- MoNi3 (#194): optB86b-vdW (remark: doubtful: it includes the strain energy of another functional's geometry) formation energy -0.05 eV per atom
- KAgC2 (P4/mmm): DD-r2SCANH calculated band gap 4.51 eV
- AgH4WNS4 (#82): HSE06+D3(BJ) volume 15.9 Å³ per atom
- ordered In0.25Al0.75Sb (#25): r2SCAN+D4 static dielectric constant 12.5
- In5AlP4Sb2 (P3m1), +0.75% uniaxial strain along [1-100]: SevenNet-l3i5 (machine-learned potential) lowest optical phonon at the zone centre (negative if imaginary) 21.41 cm⁻¹
- Mg2CuInSe4 (#121), in the unit cell of Mg2CuGaSe4: hybrid DFT (HSE06) calculated smallest direct gap 2.055 eV
- SrTlB2O6 (R-3): OFR2 density of states within about 0.2 eV of the Fermi level 0.489 states/eV per atom
- V8Pd (#139): AM05 density of states within about 0.2 eV of the Fermi level 1.049 states/eV per atom
- Sr2CdPbTe4 (#10): DFT (r2SCAN) lowest optical phonon at the zone centre (negative if imaginary) 31.18 cm⁻¹, mean electronic relative permittivity 8.401, long-wavelength refractive index (mean over directions) 2.898
- MgCu2Zn2O5 (R3m): DFT (r2SCAN) formation energy -1.39 eV per atom
- HfTiSi (#129): MACE-MPA-0 (machine-learned potential) (remark: without LO-TO splitting) highest zone-center phonon frequency 313 cm⁻¹
- Al2NiSi (P63/mmc): r2SCAN+rVV10 density of states within about 0.2 eV of the Fermi level 0.477 states/eV per atom